Crystal, Symmetry, System, Method, Remark, Result, experiment
tetragonal Mg3Pd6Sn, "P4/mmm, #123", -, PBEsol, -, phonon-limited resistivity at 300 K 18.2 μΩ cm, -
trigonal Co2Ni2Si5Zn, "P-3m1, #164", -, PBEsol, -, shear modulus 82 GPa; Young's modulus 213 GPa, -
L12 Ni3Pd, -, -, r2SCAN, -, volume 11.7 Å³/atom, -
tetragonal gallium mononitride, "P42/mnm, #136", -, Boltzmann equation in the hybrid HSE06, -, "share of the lattice thermal conductivity that is tunnelling between modes at 300 K by the Boltzmann equation in HSE06 0.11 %; ratio of the best direction's lattice thermal conductivity to the worst's at 300 K by the Boltzmann equation in HSE06 1.42; lattice thermal conductivity in its worst direction at 300 K by the Boltzmann equation in HSE06 141.99 W/(m K); mean width of the phonons, as a share of their frequency, at 300 K by the Boltzmann equation in HSE06 0.54 %; mean lattice thermal conductivity at 300 K by the Boltzmann equation in HSE06 162.02 W/(m K); mean lattice thermal conductivity in HSE06 at 300 K in grains of 20 nm 14.2 W/(m K)", "GaN (P63mc): thermal conductivity = 2.3 W/(cm K), or 230 W/(m K) (bulk)"
orthorhombic Fe2O4Sr, "Cmc21, #36", (111)-oriented surface, r2SCAN, may be polar, surface energy 1.18 J/m2, -
monoclinic PPtSi, "P21/c, #14", -, r2SCAN, -, density 8.70 g/cm³; energy above competing phases 34 meV/atom; cohesive energy 5.18 eV/atom, -
monoclinic Li3Mn3Sn2, "C2/m, #12", -, r2SCAN, -, formation energy -0.25 eV/atom, -
cubic GePtTe, "P213, #198", carriers: electrons, "HSE06 with spin-orbit coupling where it matters, at 300 K", -, density-of-states mass of the electrons in HSE06 1.49 mₑ, -
LaThSc2Bi2Sb2, R-3m, -, r2SCAN, -, volume 30.4 Å³/atom, -
orthorhombic lithium metathiogermanate, "Cmc21, #36", -, r2SCAN, -, "electrons' distance to the next band at their edge 0.41 eV; holes' least distance to the next band, among the states near their edge 0.00 eV; hole mass in the lightest direction 0.56 mₑ; hole mass in the heaviest direction 3.56 mₑ; distance from the holes' edge to the other spin's 0.00 eV; holes' distance to the next band at their edge 0.24 eV", -
orthorhombic Al2MgN4Si, "Pmn21, #31", temperature: 300, "Boltzmann equation in PET-MAD, on a structure that the potential relaxed and DFT didn't", -, "mean lattice thermal conductivity at 300 K by the Boltzmann equation in a learned potential 92.77 W/(m K); lattice thermal conductivity in its best direction at 300 K by the Boltzmann equation in a learned potential 95.20 W/(m K); lattice thermal conductivity in its worst direction at 300 K by the Boltzmann equation in a learned potential 88.43 W/(m K); ratio of the best direction's lattice thermal conductivity to the worst's at 300 K by the Boltzmann equation in a learned potential 1.08; mean lattice thermal conductivity with one isotope of each element at 300 K by the Boltzmann equation in a learned potential 96.64 W/(m K); mean width of the phonons, as a share of their frequency, at 300 K by the Boltzmann equation in a learned potential 0.31 %", -
monoclinic Hg2Se5, "C2, #5", -, HSE06, -, calculated least direct gap 1.73 eV, -